Compound, Space group, System, Method, Remark, Result
double perovskite strontium yttrium tantalate, -, "(0 1 0) face, 11.7 Å film", DFT-r2SCAN, -, ionisation energy 5.81 eV
tetragonal MnMoSc2, P4mm, -, DFT-PBEsol, -, compression modulus 100 GPa
orthorhombic AlInAsSb, Pmmn, "neutral Al-on-Sb antisite defect, 32-atom cell, from the pure elements", MS-PBEl, doubtful: it includes the strain energy of another functional's geometry, formation energy E_f 0.21 eV
La2NbO5, I4/m, "neutral O vacancy (next to 1 Nb), 32-atom cell", DFT-r2SCAN, doubtful, net μ_spin per cell 0.500 Bohr magnetons; maximum atom-resolved spin moment 0.122 Bohr magnetons